Formula	Symmetry	Case	Method	Remark	Result
monoclinic zirconium(IV) oxide	P2$_{1}$/c	substitutional manganese on the zirconium site (Mn$_{\mathrm{Zr}}$), overall spin moment 4 μB when the defect charge is -1, 5 μB when it is -2	DD-r²SCAN	the host also self-traps holes; such values missed their lab check	vertical emission energy if radiative (hole capture at charge -2) 1.58 eV; vertical photoionization energy (hole release from charge -1) 4.67 eV
diamond cubic elemental silicon	-	complex of substitutional platinum and substitutional germanium (Pt$_{\mathrm{Si}}$–Ge$_{\mathrm{Si}}$), overall spin moment 0 μB when the defect charge is +2, 1 μB when it is +1	HISS	the pair isn't bound at some charges; such values missed their lab check	vertical emission energy if radiative (electron capture at charge +2) 1.12 eV; vertical photoionization energy (hole release from charge +2) 0.30 eV
sapphire (aluminum(III) oxide)	-	complex of a vacant oxygen site and substitutional gallium on the aluminum site (Vac$_{\mathrm{O}}$–Ga$_{\mathrm{Al}}$), N↑ − N↓ equivalent to 0 μB at q = +2 and 1 μB at q = +1, higher-lying local minimum at q = +1	HISS	one charge is never the lowest (negative U); such values missed their lab check	vertical emission energy if radiative (electron capture at charge +2) 3.65 eV; vertical photoionization energy (electron release from charge +1) 6.86 eV; vertical emission energy if radiative (hole capture at charge +1) 2.58 eV; vertical photoionization energy (hole release from charge +2) 5.80 eV
4H-carborundum	-	complex of a vacant silicon site and substitutional magnesium on the silicon site (Vac$_{\mathrm{Si}}$–Mg$_{\mathrm{Si}}$), on a hexagonal Si lattice site and a quasi-cubic Si lattice site, respectively, total spin moment 2 μB in the -2 charge state and 3 μB in the -3 charge state	HSE06	the same atoms are lower as another defect; the spin is unsure; may be a broken-symmetry spin state; the pair isn't bound at some charges; such energies were too low in their lab check	vertical emission energy if radiative (electron capture at charge -2) 0.74 eV; vertical photoionization energy (electron release from charge -3) 1.22 eV; vertical emission energy if radiative (hole capture at charge -3) 1.92 eV; vertical photoionization energy (hole release from charge -2) 2.40 eV